Calculated properties

Compound & Case & Theory & Remark & ΔE_rxn [eV] \\
\hline
AsGaIn≡As• near Al2O3 on As-terminated In0.5Ga0.5As(001) & 1.4 Å into the In0.5Ga0.5As from interface 2, the lower As-terminated (001) face of In0.5Ga0.5As against Al2O3, total charge +1, reaction: As-H + H in a bond of the channel → bare As + H2 & r2SCAN & one path at one site in one model; the bonds that change differ from those named; the reactants have a lower arrangement; the products have a lower arrangement; not checked against measurements & 0.65 \\
vacant O site near the junction of SiO2 with the (001) surface of Si & 0.0 Å into the Si from interface 1, total charge 0, reaction: Si-Si + H2 → Si-H + H-Si & r2SCAN+rVV10 & one path at one site in one model; the reactants have a lower arrangement; the products have a lower arrangement; not checked against measurements & -0.22 \\
O vacancy in the vicinity of the a-InGaZnO4/a-SiO2 interface & 0.8 Å into the amorphous InGaZnO4 from interface 1, total charge 0, reaction: among the atoms of the O vacancy + H2, a step that breaks Ga-H, In-O, In-O, In-Si and O-H and forms Ga-H, In-O, In-O and Si-H & r2SCAN+rVV10 & one path at one site in one model; not checked against measurements & -0.26 \\
Si dangling bond (backed by one Ge, one O and one Si) near the interface of HfO2/SiO2 on Si0.75Ge0.25(001) strained to Si & 0.6 Å into the Si0.75Ge0.25 from interface 1, the upper (001) face of Si0.75Ge0.25 against SiO2, total charge 0, reaction: Si• + H2S → Si-SH + H & HISS & one path at one site in one model; the released atom ends up bonded, not free; an end point may not be fully relaxed; the path dips below its end; not checked against measurements & 0.16 \\
O vacancy in the vicinity of the a-In2O3/a-HfO2 interface & 1.0 Å into the amorphous HfO2 from interface 1, total charge +2, reaction: among the atoms of H in the O vacancy + H on a nearby anion, a step that breaks In-H, Hf-H and O-H and forms In-H, Hf-H and O-H & HISS & one path at one site in one model; not checked against measurements & 0.00 \\
Si dangling bond back-bonded to three O atoms near the interface of SiO2 on Si0.75Ge0.25(110) strained to Si & 4.3 Å into the amorphous SiO2 from interface 2, total charge 0, reaction: Si• + H2 → Si-H + H & LC-ωPBE & one path at one site in one model; the reactants have a lower arrangement; the products have a lower arrangement; the same calculation in HSE06 missed its lab check & 0.10 \\
near-interface N dangling bond back-bonded to two Si and one Ga for Si3N4 on polar GaN faces & 1.1 Å into the amorphous Si3N4 from interface 1, the Ga face, (0001), of GaN against Si3N4, total charge 0, reaction: N• + H2 → N-H + H & HSE06 & one path at one site in one model; the released atom ends up bonded, not free; an end point may not be fully relaxed; the path dips below its end; the products have a lower arrangement; not checked against measurements & -1.05 \\
a C dangling bond (backed by three Si) near the interface of SiO2 on the polar faces of 4H-SiC & 0.8 Å into the 4H-SiC from interface 2, the C face, (000-1), of 4H-SiC against SiO2, total charge +1, reaction: among the atoms of C-H + H in a bond of the channel, a step that breaks C-H and Si-H and forms C-H and C-Si & HSE06 & one path at one site in one model; the reactants have a lower arrangement; the products have a lower arrangement; this method missed its lab check & -0.17 \\
a Si dangling bond (backed by three Si) near the interface of HfO2/SiO2 on Si(001) & 0.4 Å into the Si from interface 1, the upper (001) face of Si against SiO2, total charge +1, reaction: Si-H + H on an anion → bare Si + H2 & r2SCAN & one path at one site in one model; the reactants have a lower arrangement; the products have a lower arrangement; the same calculation in HSE06 missed its lab check & 0.17 \\
vacant N site near the junction of Si2N2O with the (001) surface of Si & 1.4 Å into the amorphous Si2N2O from interface 1, total charge +1, reaction: among the atoms of the N vacancy + H2, a step that breaks N-Si, Si-Si and H-H and forms Si-H and Si-H & HSE06 & one path at one site in one model; not checked against measurements & -0.14 \\
an O vacancy near the interface of monoclinic HfO2(001) on amorphous SiO2 & 2.2 Å into the amorphous SiO2 from interface 1, total charge +1, reaction: among the atoms of Si-H-Si, a step that breaks Hf-O, Hf-O, Si-O, Si-O and Si-H and forms Si-Si and O-H & HISS & one path at one site in one model; may include a change elsewhere in the stack; the products have a lower arrangement; not checked against measurements & 2.44 \\
N DB with three Ga back bonds near the Si3N4/Al0.25Ga0.75N interfaces on the polar faces & 0.9 Å into the Al0.25Ga0.75N from interface 2, the N face, (000-1), of Al0.25Ga0.75N against Si3N4, total charge 0, reaction: N-H + H′2 → N-H′ + HH′ & HISS & one path at one site in one model; an end point may not be fully relaxed; the path dips below its end; not checked against measurements & 0.00 \\
regular In-O bonding site near the all-amorphous interface of Al2O3 on InGaZnO4 & 3.3 Å into the amorphous InGaZnO4 from interface 2, total charge 0, reaction: In-O + HF → In-F + H-O & RPBE & one path at one site in one model; the start was held apart, and is no minimum; the start is hardly a minimum; the path dips below its start; not checked against measurements & -0.66 \\
vacant O site near the junction of Si4O5N2 with the (001) surface of Si & 0.3 Å into the amorphous Si4O5N2 from interface 1, total charge 0, reaction: Si-Si + H2O → Si-OH + H-Si & r2SCAN & one path at one site in one model; an end point may not be fully relaxed; the path dips below its start; the path dips below its end; not checked against measurements & -0.41 \\
a Ga dangling bond (backed by three N) near the interface of SiO2 on the polar faces of GaN & 0.7 Å into the GaN from interface 1, the Ga face, (0001), of GaN against SiO2, total charge 0, reaction: Ga-H + HF → Ga-F + H2 & RPBE & one path at one site in one model; the H2 is bound to the site; an end point may not be fully relaxed; the path dips below its end; not checked against measurements & -0.50 \\
regular In-O bonding site near the all-amorphous interface of Al2O3 on In3GaZn2O8 & 3.3 Å into the amorphous In3GaZn2O8 from interface 2, total charge 0, reaction: among the atoms of In-O + HF, a step that breaks Zn-O and O-H and forms Zn-O, Zn-O and O-H & r2SCAN & one path at one site in one model; not checked against measurements & -0.34 \\